Simulation summary

Task: estimate the r2SCAN meta-GGA result for a Zn-on-Zr substitution in monoclinic ZrO2 [No. 14] (net magnetization 2 μB (q = +2), 1 μB (q = +1)) (remark: the same atoms are lower as another defect; one charge is never the lowest (negative U); the host also self-traps holes; from an extrapolated curve; such barriers missed their lab check, and real ones can be far lower).
Answer: classical capture barrier from the configuration-coordinate curves (hole capture at charge +1) 0.18 eV and Marcus capture barrier (hole capture at charge +1) 0.20 eV

Task: estimate the BEEF-vdW on rev-vdW-DF2 geometries result for an ordered monolayer of the thiol C12H26S (R-SH → RS* + ½ H2, R = dodecyl) on bare tetragonal W2N(001), of the β-Mo2N type (remark: this kind of calculation missed its lab check).
Answer: packing density with the lowest energy per molecule (out of 3.64 and 5.46) 3.64 molecules/nm²

Q: What does r2SCAN ΔSCF give for a defect pair of a Sb substitutional and a F interstitial in diamond-cubic Ge [No. 227] (at the measured lattice, charge 0, atom: F with 1 Sb at 2.31 Å and 9 Ge at 2.49 to 2.92 Å, part of the defect) (remark: such values missed their lab check, which had only other elements; one k-point can split like atoms by about 0.3 eV)?
A: The core-level F 1s binding-energy shift (relative to interstitial F at charge -1) is 0.53 eV, the initial-state part of the F 1s shift (relative to interstitial F at charge -1) is 0.46 eV and the final-state (screening) part of the F 1s shift (relative to interstitial F at charge -1) is 0.07 eV.

Q: What does r2SCAN on r2SCAN+rVV10 geometries give for an O atom (bonded to C, and to Hf of the surface; O-C 1.17 Å, O-surface Hf 2.41 Å; one of 2 alike) of intact adsorbed W(CO)6 on clean (-111) face of HfO2 in the monoclinic phase (θ = 0.76 nm⁻²)?
A: The Bader charge of O (ground state) is -1.23 e, the Bader charge of O (with the core hole, counting its charge) is -0.76 e, the adsorbate's gain of Bader electrons with the core hole (which overstates the charge transfer) is 0.15 and the range of the initial-state O 1s shifts over the like atoms (highest less lowest) is 0.07 eV.

Q: What does PBEsol on HSE06 geometries give for a defect pair of a Sc-on-Al substitution and a N self-interstitial in wurtzite AlN [No. 186] (charge 0, spin 1/2, about Cs symmetry, nucleus: Al with 4 N at 1.87 to 1.90 Å, 4.57 Å from the atom with the most spin, mean of 2 alike) (remark: rough, as it's sensitive to the k-mesh; the isotropic part lacks core polarization)?
A: The isotropic ²⁷Al hyperfine coupling a is 6.04 MHz and the axial ²⁷Al hyperfine coupling b (A∥ = a + 2b) is 0.44 MHz.

Task: estimate the RPBE//rev-vdW-DF2 result for the reaction Hf(MeCp)2(NH)* + H* → Hf(MeCp)(NH)* + MeCpH* on Hf/N-terminated HfN(100) (MeCpH: 1-methylcyclopentadiene) (remark: this method puts whole depositions too far uphill; an adsorbate's ring lies on the surface, and has nearly left its metal).
Answer: reaction energy (each species adsorbed separately) 0.20 eV

Q: What does r2SCAN+rVV10 on rev-vdW-DF2 geometries give for an ordered monolayer of the alcohol C4H10O (R-OH → RO* + H*, R = butyl, H* on a surface anion) on bare (100) surface of MgO (surface density 3.25 molecules per nm², 2 in each cell) (remark: not checked against measurements; protons moved, so the layer isn't quite the equation's product)?
A: The reaction energy per molecule (from the uncoated surface and the gas, negative if favourable) is -1.15 eV.

Q: What does RPBE give for Ta replacing Al at the (112)[1-10] STGB in θ-CuAl2 (areal solute density 1/0.83 nm⁻²) (remark: not checked against measurements; the fracture surfaces are metastable)?
A: The Rice-Wang change in the work of separation per solute atom (negative if embrittling) (solute left where the cleavage finds it) is 1.69 eV.

Task: estimate the LC-ωPBE-D3(BJ)/SMD//B3LYP-D4 result for the scission of the Si-N bond of Si(NH2)3-NH2 (a Si3N4 model cluster) by HF2⁻ in aqueous solution (6 added explicit waters, c(etchant) = 1 mol/L, along the associative path) (remark: this method missed its lab check; ωB97M-V's Si-N barriers are far below those from measured etch rates).
Answer: Gibbs energy barrier at 25 °C (largest rise from the reactants or any minimum reached first) 28.8 kJ/mol and log10 of the Eyring rate per bond in s⁻¹ (25 °C, 1 mol/L of etchant) 7.8

Q: What does rev-vdW-DF2 give for MoOCl4 adsorbed on Mo(321) precovered with 5.4 Al per nm² (1.11 nm² cell) (remark: an adsorbed state may be short-lived; it may split as it lands)?
A: The Mo-O bond length within the adsorbate is 2.11 Å.

Q: What does r2SCAN+rVV10 give for polar Pca2₁ Hf0.5Zr0.5O2 containing Sc on 12.5% of cation sites together with compensating O-site vacancies on 3.12% of O sites ((111) film, 0% biaxial strain, Hf14Zr14Sc4O62 SQS cell, homogeneous polarization switching with polar and spacer layers interchanged)?
A: The volume per cation site (at the transition state) is 33.45 Å³ and the calculated band gap (at the transition state) is 4.27 eV.

Q: What does PBEsol ΔSCF on r2SCAN+rVV10 geometries give for a surface Ti atom (bonded to 5 O, and to O of the adsorbate; 2.7 Å below the adsorbate-free surface's top heavy atom; one of 2 alike) beside intact adsorbed RuO4 on chlorinated rutile TiO2(110), with 2.6 terminal Cl and 2.6 bridging Cl per nm² (θ = 0.87 nm⁻²) (remark: its lab check passed, but had no case like this; the substrate's Ti line converged slowly; less sure, as electrons probably drifted into a level that the hole pulls down; less sure for a transition metal in a compound)?
A: The core-level Ti 2p3/2 binding-energy shift (relative to the substrate's own line) is -0.14 eV.

Q: What does optB88-vdW//rev-vdW-DF2 give for Al(C2H5)2(acac) adsorbed on Al-terminated Ni2Al3(10-11) (acac: acetylacetonate) (remark: the same calculation in rev-vdW-DF2 missed its lab check)?
A: The adsorption energy (negative if bound) is -2.92 eV and the formation energy (against Al(s), CH4(g), H2O(g) and H2(g)) is 2.92 eV.

Task: estimate the RPBE ΔSCF on r2SCAN+rVV10 geometries result for a Cl atom (bonded to 3 W of the surface; one of 2 alike) of the adsorbed product of the step TiCl3* → TiCl2* + Cl* (earlier: TiCl4 dissociates at its bond to Cl) on pristine tungsten (110) substrate (θ = 0.88 nm⁻²) (remark: not checked against measurements; the product may have lower forms).
Answer: core-level Cl 2p3/2 binding-energy shift (relative to Cl bonded to Ti in gaseous TiCl4, after adding the adsorbate-free surface's work function) -1.69 eV

Task: estimate the r2SCAN+rVV10 result for a C atom (bonded to H and 2 C, and to Cu of the surface) of intact adsorbed acetylacetone (enol) on pristine copper (100) substrate (θ = 0.99 nm⁻²).
Answer: bond length C-H 1.08 Å, shortest bond length C-C 1.41 Å, longest bond length C-C 1.45 Å, bond length C-Cu (to the surface) 2.23 Å and height above the adsorbate-free surface's top heavy atom 2.2 Å

Task: estimate the HISS result for oxygen vacancy (V_O) in the vicinity of the SiO2/Si(001) interface (1.3 Å into the amorphous SiO2 from interface 1, total charge 0, reaction: Si-Si + HF → Si-F + H-Si) (remark: one path at one site in one model; not checked against measurements).
Answer: forward barrier 1.63 eV, reverse barrier 3.20 eV and reaction energy (final less initial state) -1.58 eV